Calculated properties

| Compound | Symmetry | System | Theory | Remark | Result |
|---|---|---|---|---|---|
| monoclinic iron silicide Fe13Si2 | C2/m | - | SevenNet-l3i5 (machine-learned potential) | - | volume per atom 11.3 Å^3/atom |
| CaAg2Se2 | P-3m1 | (11-20) surface, 4.3 Å film | PBEsol | - | E_surf 0.49 J/m² |
| tetragonal barium gold indium germanide BaAuIn2Ge | I4mm | (100) facet, 7.0 Å film | optB88-vdW | doubtful: it includes the strain energy of another functional's geometry | E_surf 0.69 J/m² |
| orthorhombic Pd-Hg compound Pd3Hg4 | Immm | - | PBEsol | - | volume per atom 17.8 Å^3/atom |
| Ca2Pd3Al4Ge | P-4m2 | Sr substituting for Ca, 1 in 8 | r2SCAN | - | lattice parameter a 4.248 Å; c 10.63 Å; average distance from the impurity site to the 16 nearest atoms 3.349 Å; atomic volume change ΔΩ/Ω0 0.735 % |
| triclinic strontium yttrium oxide SrYO | P-1 | neutral vacancy on the oxygen sublattice (VO) (site 1 of 2), 36-atom cell, from the pure elements | SevenNet-0 (machine-learned potential) | - | E_form 5.81 eV |
| tetragonal copper tin antimonide CuSnSb2 | I-42d | neutral vacancy on the antimony sublattice (VSb), 32-atom cell, from the pure elements | r2SCAN | - | E_form 2.33 eV |
| monoclinic tin germanide SnGe7 | C2/m | neutral germanium-on-tin antisite (GeSn), 32-atom cell | HSE06 | - | average DOS within approximately ±0.4 eV of the Fermi level 0.021 states/eV per atom |
| rhombohedral Y-Au-Al compound Y3Au2Al7 | R-3m | - | LDA | - | average DOS within approximately ±0.4 eV of the Fermi level 0.384 states/eV per atom |
| rhombohedral silver chromium telluride AgCrTe2 | R-3m | (10-10) facet, 3.4 Å film | PBEsol | - | average DOS within approximately ±0.2 eV of the Fermi level 0.578 states/eV per atom; DOS spin polarization near EF 75.42 %; highest spin moment of any atom 3.333 μB |
| tetragonal Mg-Zr-Ir compound MgZr2Ir3 | P4/mmm | (110) facet, 9.3 Å film | PBEsol | - | average DOS within approximately ±0.2 eV of the Fermi level 0.327 states/eV per atom |
| monoclinic FeCo4Pd3Pt3Cu | Pm | - | r²SCAN+rVV10 | - | average DOS within approximately ±0.4 eV of the Fermi level 0.715 states/eV per atom; DOS spin polarization near EF -59.56 %; highest spin moment of any atom 3.366 μB |